Simulation summary

PBEsol predicts that germanium on the aluminum site in orthorhombic ordered Ga0.75Al0.25P (I2_12_12_1) (on 1 of 4 sublattice sites) has a substitution energy of 1.81 eV.